Q: What does LDA give for In₅Cu [P4/mmm, tetragonal] (-4.5% (100) biaxial strain) (remark: doubtful)?
A: The ΔE vs. the undeformed cell is 17.00 meV/atom.

Q: What does WC give for V2CO [P63/mmc] (+2.4% shear strain between [0001] and [1-100])?
A: The N(E) within ~0.2 eV of E_F is 0.610 states/eV per atom.

Task: estimate the GGA-PBEsol result for Cu2Se [Cmcm].
Answer: N(E) within ~0.2 eV of E_F 0.072 states/eV per atom, isotropic shear modulus μ (Hill approximation) 21.78 GPa, polycrystalline Young's modulus (Hill) 57.41 GPa, Poisson's ratio ν_H in the Hill approximation 0.318, polycrystalline P-wave velocity 3.489 km s⁻¹ and transverse sound velocity v_t of the polycrystalline aggregate 1.803 km s⁻¹

Task: estimate the HSE06 result for HfCuMgO₄ [Imma, orthorhombic] (remark: doubtful: it includes the strain energy of another functional's geometry).
Answer: E_f -2.50 eV atom⁻¹

Q: What does HISS give for Rh2Ir3Pt3 [C222]?
A: The calculated bandgap energy is 0.00 eV.

Q: What does HSE06 give for Pb₂KRbP₂ [P3m1, trigonal]?
A: The volume per atom is 32.5 Å^3/atom.

Q: What does HSE12 give for MnPd2Co [I4/mmm]?
A: The calculated bandgap energy is 0.00 eV.

Q: What does BEEF-vdW give for AgCuPt₂Mn₄ [C222, orthorhombic]?
A: The N(E) within ~0.2 eV of E_F is 0.439 states/eV per atom, the spin polarization ratio near the Fermi energy is -7.27 % and the largest atomic spin magnetic moment is 3.681 μ_B.

Q: What does HSE06 give for Sr₂GeS₄ [P2₁/m, monoclinic]?
A: The calculated lowest direct band-gap energy E_dir is 3.593 eV.

Task: estimate the OFR2 result for Co₃MoSi₄ [R3, rhombohedral] (-0.5% (0001) biaxial strain).
Answer: N(E) within ~0.2 eV of E_F 0.730 states/eV per atom

Q: What does SevenNet-0+D3(BJ) (machine-learned potential) give for ZrNa₂Cs₂Se₄ [C222, orthorhombic]?
A: The isotropic shear modulus μ (Hill approximation) is 7.49 GPa, the polycrystalline Young's modulus (Hill) is 19.30 GPa, the Poisson's ratio ν_H in the Hill approximation is 0.289, the polycrystalline P-wave velocity is 2.578 km s⁻¹, the transverse sound velocity v_t of the polycrystalline aggregate is 1.405 km s⁻¹ and the Debye temperature Θ_D from the average sound velocity is 142.7 K.

Task: estimate the GGA-PBEsol result for Mn2FeCo [Imm2].
Answer: net spin moment 1.64 μB per atom

Task: estimate the SCAN+rVV10 result for MgZn3Se4 [P-4m2].
Answer: volume per atom 23.2 Å^3/atom

Q: What does r²SCAN give for LaPbNaBr₆ [P3, trigonal]?
A: The isotropic shear modulus μ (Hill approximation) is 14.35 GPa, the polycrystalline Young's modulus (Hill) is 37.39 GPa, the c11 is 47.41 GPa, the c12 is 20.58 GPa and the c13 is 26.43 GPa.

Q: What does AM05 give for Cu₂MnTeO₆ [R3, rhombohedral]?
A: The N(E) within ~0.2 eV of E_F is 0.553 states/eV per atom, the spin polarization ratio near the Fermi energy is 51.56 % and the largest atomic spin magnetic moment is 3.036 μ_B.

Task: estimate the HSE06+D3 result for Hf2SnSSe5 [P3m1] (+1% biaxial strain in the (0001) plane).
Answer: (0001) out-of-plane strain -0.511 %

Q: What does GGA-PBEsol give for Ru₂TiTa [Pmma, orthorhombic] (+1% (010) biaxial strain)?
A: The N(E) within ~0.2 eV of E_F is 0.611 states/eV per atom, the ΔE vs. the undeformed cell is 3.345 meV/atom and the average in-plane stress (σ_xx + σ_yy)/2 (tensile > 0) is 3.810 GPa.

Q: What does HSE06 give for Ga₂Cu₃Ni₃ [Pmmm, orthorhombic] (+1.5% (010) biaxial strain)?
A: The calculated bandgap energy is 0.00 eV.

Q: What does GAM give for Pt₂Ni₇ [P-31m, trigonal]?
A: The net spin moment is 0.64 μB per atom.

Q: What does HSE06 give for Sc4Ni6SiGe [P-3m1] (+1.6% uniaxial strain along [11-20])?
A: The N(E) within ~0.4 eV of E_F is 0.349 states/eV per atom.

Q: What does r²SCAN give for SnGe₁₂Si [R3m, rhombohedral] (at a pressure of 4 GPa)?
A: The volume per atom is 22.3 Å^3/atom.

Q: What does GGA-PBEsol give for Li4MnPd5 [P4/mmm] (remark: not the ground state; doubtful: two programs disagree under PBEsol)?
A: The net spin moment is 0.44 μB per atom.

Task: estimate the r²SCAN result for Al₂ScLaO₆ [P-3m1, trigonal] (uniaxially strained by +1.5% along [11-20]).
Answer: lattice parameter a 3.449 Å, lattice constant c 11.44 Å, ρ_calc 4.659 g/cm³, average nearest-neighbor distance 1.925 Å, distance from scandium to the closest atom in its first coordination shell 2.173 Å and d_max from Sc to its first coordination shell 2.198 Å

Q: What does SCAN+rVV10 give for Ti2TaSiGe5 [C2] (remark: doubtful: it includes the strain energy of another functional's geometry)?
A: The E_f is -0.45 eV atom⁻¹.

Q: What does GGA-PBEsol give for MoLiRbO₄ [P31c, trigonal] (remark: doubtful)?
A: The orientationally averaged effective hole mass (harmonic average) is 3.659 m₀.

Q: What does GGA-PBEsol give for YLuN2 [P-3m1] (+1.2% biaxial strain in the (0001) plane)?
A: The volume per atom is 13.9 Å^3/atom.

Task: estimate the GGA-PBEsol result for AgGa4AlSe8 [P-42m].
Answer: volume per atom 24.2 Å^3/atom

Task: estimate the LDA result for Cu2ZnSi2 [C2/m] (-1% biaxial strain in the (001) plane).
Answer: N(E) within ~0.2 eV of E_F 0.285 states/eV per atom

Q: What does r2SCAN+SOC give for Ag₂Ta₂C [R-3m, rhombohedral]?
A: The N(E) within ~0.2 eV of E_F is 0.469 states/eV per atom.

Q: What does LDA give for AlIrO₄ [I4₁md, tetragonal] (at a pressure of 10 GPa)?
A: The volume per atom is 9.2 Å^3/atom.

Task: estimate the PET-OMat-S (machine-learned potential) result for LaCu3P2 [P-3m1].
Answer: c11 186.6 GPa, c12 82.78 GPa, c13 66.65 GPa, c33 163.9 GPa and c44 15.98 GPa

Q: What does GGA-PBEsol give for Cu₂HPSe₄ [P1, triclinic]?
A: The E_f is -0.09 eV atom⁻¹.